Calculated properties

[HSE06-D3(BJ)//r2SCAN+rVV10 with a CCSD(T) cluster correction] α-cristobalite SiO2(101) with 4.9 single silanols per nm², reaction O-GeH3* + H2O → O-GeH2(OH)* + H2 (co-reactant's ligand exchange; following O-H* + Ge2H6 → O-GeH3* + GeH4; the grafted Ge is bonded to one O of the surface; GeH3 = germyl), 1.63 nm² cell (remark: not checked against measurements): energy change on reactant adsorption (adsorbed minus separated) = -0.68 eV, reaction energy with reactants and products at infinite separation = -0.54 eV, E(adsorbed products before desorption) − E(separated reactants) = -0.64 eV, desorption energy of the gas-phase product = 0.10 eV
[HSE06-D3(BJ)//r2SCAN+rVV10 with a ωB97M-V cluster correction] (0001)-oriented beta-Si3N4 with surface concentrations of 6.0 NH2/nm2 and 6.0 NH/nm2, reaction N-SiMe(NMe2)2* + NH3 → N-SiMe(NH2)(NMe2)* + HNMe2 (co-reactant's ligand exchange; following N-H* + SiMe(NMe2)3 → N-SiMe(NMe2)2* + HNMe2; the grafted Si is bonded to one NH of the surface), periodic cell with a 1.50 nm² cross section (remark: not checked against measurements): energy change on reactant adsorption (adsorbed minus separated) = -0.39 eV, reaction energy with reactants and products at infinite separation = 0.03 eV, E(adsorbed products before desorption) − E(separated reactants) = -0.32 eV, desorption energy of the gas-phase product = 0.35 eV
[rev-vdW-DF2//r2SCAN+rVV10] hydroxylated α-Al2O3(0001) with 15.3 bridging OH per nm², reaction O-H* + InCp → O-In* + CpH (first ligand exchange), periodic cell with a 1.37 nm² cross section (remark: not checked against measurements): energy change on reactant adsorption (adsorbed minus separated) = -0.48 eV, reaction energy with reactants and products at infinite separation = 0.41 eV, reaction energy from separated reactants to separated products at the most favorable site found = 0.01 eV, E(adsorbed products before desorption) − E(separated reactants) = 0.11 eV, desorption energy of the gas-phase product = 0.30 eV
[ωB97M-V//r2SCAN+rVV10] clean AlN(10-10), reaction In(CH3)3(g) → In(CH3)2* + CH3* (dissociative adsorption; In(CH3)2 goes to the N atom and CH3 to the Al atom) at two top atoms that face each other across a trough (bare Al and bare N), 1.23 nm² cell (remark: not checked against measurements): energy of adsorption before reaction, with negative values for bound states = -2.37 eV, reaction energy with the separated reactants as the zero of energy, to the product = -2.60 eV
[HSE06-D3(BJ)//r2SCAN+rVV10 with a ωB97M-V cluster correction] H-terminated Ge(110) (one H per surface Ge atom), etch step (*Ge)(*GeH)2GeBr + HF(g) → (*Ge)(*GeH)GeBrF + *GeH2 (HF breaking the Ge-Ge chain bond), periodic slab with a lateral area of 1.36 nm² (remark: not checked against measurements): energy change on adsorption of the intact reactant (negative if bound) = -0.26 eV, product energy minus the sum of the isolated reactant energies = 1.06 eV
[RPBE//r2SCAN+rVV10] Rh(111) surface, no adsorbates or surface termination groups, reaction RuCp2 → Ru(C5H5)* + C5H5* (dissociative adsorption), 0.99 nm² slab cell (remark: not checked against measurements; its electronic state is in doubt; r2SCAN+rVV10's magnetism here may be an artefact): energy of adsorption before reaction, with negative values for bound states = 0.70 eV
[rev-vdW-DF2//r2SCAN+rVV10] (2×1) Si(100) with F on every dimer atom, one each, etch step (*Si)GeF3 + F2(g) → *SiF + GeF4(g) (F2 breaking the last Ge-Si back bond; once the site has reacted with 2 F2; Ge in place of the reacting Si atom), lateral cell area of 1.18 nm² (remark: not checked against measurements): energy of adsorption before the reaction step (negative if bound) = -0.10 eV
[rev-vdW-DF2//r2SCAN+rVV10] β-ZrF4(-111), ligand transfer F* + Ga(CH3)3 → CH3* + GaF(CH3)2, which hands CH3 to a top Zr atom (originally bonded to 6 F), 1.80 nm² cell (remark: not checked against measurements): energy of adsorption before the reaction step (negative if bound) = -0.47 eV, ΔE (separated reactants → separated products) = 1.10 eV, energy of reaction from the isolated reactants to the adsorbed products, without desorption = -0.31 eV, product desorption energy = 1.41 eV
[rev-vdW-DF2//r2SCAN+rVV10] otherwise H-covered GaN(0001), strained by −1.5% in its plane, reaction NH3(g) + CH3* → NH2* + CH4(g) (exchange with a surface group; the molecule's H atom bonds to the surface group's C atom, and the rest of the molecule stays on the surface) at a surface Ga atom, H on three top atoms in four, a neighbouring Ga bears H, 1.02 nm² cell (remark: not checked against measurements): energy of adsorption before reaction, with negative values for bound states = -1.74 eV, energy of the separated products relative to the separated reactants = -0.77 eV, energy of reaction from isolated reactants to adsorbed products, before any product desorbs = -0.52 eV
[r2SCAN+rVV10] chlorinated rutile TiO2(110), with 2.6 terminal Cl and 2.6 bridging Cl per nm², etch step *TiCl + HF(g) → *TiCl-F + H (on 1 O) (HF splitting its H-F bond), 1.15 nm² cell (remark: not checked against measurements; includes the strain of a crowded layer; sensitive to the slab's thickness): energy of adsorption before the reaction step (negative if bound) = -0.99 eV